Calculated properties

crystal, symmetry, case, functional, N(E) within ~0.4 eV of EF [states/eV per atom]
tr6-calcium disilicide, -, "Sc-for-Ca substitution (Sc_Ca), x_Sc = 12.5%", GGA-PBEsol, 0.251
ordered Bi2Te0.25Se0.75, "P3m1, #156", "In-for-Bi substitution (In_Bi) (site 6 of 8), 1/32 substitution", r²SCAN+D3(BJ)-ATM, 0.409
1T-titanium diselenide, "P-3m1, #164", -, TPSS, 0.314
In, Fm-3m, "Cd substituting for In, 1 in 27", GGA-PBEsol, 0.449
Pt1 Sn1 Te4, "P2/m, #10", "neutral Pt-on-Sn antisite (Pt_Sn), 24-atom simulation cell", rev-vdW-DF2, 0.411
A15 niobium-germanium, -, "Ga-for-Ge substitution (Ga_Ge), x_Ga = 12.5%", r²SCAN, 1.049
orthorhombic iron tetraboride, -, "Mn-for-Fe substitution (Mn_Fe), 1/8 substitution", GGA-PBE, 0.322
fcc titanium, -, "Zn on a lattice site (Zn_Ti), 1/27 substitution", GGA-PBE, 1.608
C2 Nb1 Si1, "P6_3mc, #186", "P-for-C substitution (P_C) (next to 3 Nb and 1 Si), 1/16 substitution", GGA-PBE, 0.394
Ir1 O4 Ti1, "P2_1/c, #14", -, PW91, 0.377
dinickel germanide (Ni2Ge), "P6_3/mmc, #194", "Cd-for-Ge substitution (Cd_Ge), x_Cd = 25%", SCAN, 0.635
Ag3 Mg1, "I4/mmm, #139", "Cu-for-Mg substitution (Cu_Mg), 1/8 substitution", DFT-LDA, 0.280